Simulation summary

According to r2SCAN+rVV10, K2CaNpTe4 (P2/m) has a hole mass (along b) of 0.49 m_e, a hole mass (at 8° from the normal to the bc plane) of 2.0 m_e and a hole mass (at 8° from c) of 5.1 m_e.

At the r2SCAN+U level, SrBiMnFeO6 (R3) shows a bulk over shear modulus of 1.86, a longitudinal sound speed of 6.10 km/s, a transverse sound speed of 3.41 km/s, a mean sound speed of 3.80 km/s, a Debye temperature of 498 K and a minimum lattice thermal conductivity of 1.4 W/(m K).

At the r2SCAN+rVV10 level, monoclinic Cs2RbTl3Cl6 (C2/m) shows a mean Bader basin volume (Cs) of 38.5 Å³, a mean Bader basin volume (Rb) of 28.9 Å³, a mean Bader basin volume (Tl) of 33.5 Å³ and a mean Bader basin volume (Cl) of 35.9 Å³.

According to r2SCAN meta-GGA, monoclinic KPbB5O9 (P2_1/c) has a hole mass (along b) of 7.0 m_e, a hole mass (at 12° from the normal to the bc plane) of 9.3 m_e and a hole mass (at 12° from c) of 16 m_e.

According to r2SCAN meta-GGA, tetragonal AcPtAl2Ge (I4mm) has a permittivity at 633 nm (ε1) of 5.1 and a permittivity at 633 nm (ε2) of 22.

According to r2SCAN meta-GGA, tetragonal ThAu2Ge2 (I4/mmm) has a states at the Fermi level of 0.31 per eV per atom.

At the r2SCAN meta-GGA level, Y3Ir3Si (C2/m) shows an absorption of a small sphere in water (400 to 700 nm) of 14 μm²/μm³ and an absorption of a small sphere in water (700 to 1350 nm) of 4.3 μm²/μm³.

At the r2SCAN+rVV10 level, monoclinic K3Ce2HgS6 (C2/m) shows a states at the Fermi level per eV per atom of its element (Ce 5d) of 0.005, a states at the Fermi level per eV per atom of its element (Ce 4f) of 5.34, a states at the Fermi level per eV per atom of its element (Hg 5d) of 0.001 and a states at the Fermi level per eV per atom of its element (S 3p) of 0.005.

At the r2SCAN meta-GGA level, orthorhombic YCu2 (Imma) shows a formation energy of -0.24 eV per atom.

At the r2SCAN meta-GGA level, cubic Ra2CmSbO6 (Fm-3m) shows an electron density of states mass of 0.33 m_e, an effective density of conduction states at 300 K of 4.8e+18 per cm³, a distance to the next conduction band of its spin of 0.73 eV, a hole mass of 1.5 m_e, a hole density of states mass of 4.1 m_e and an effective density of valence states at 300 K of 2.1e+20 per cm³.

According to r2SCAN meta-GGA, Li2Th(AsO4)2 (P21/c) has an electron effective mass of 0.60 electron masses.

At the r2SCAN meta-GGA level, tetragonal YZn2Ge (P4/mmm) shows a states at the Fermi level of 0.26 per eV per atom.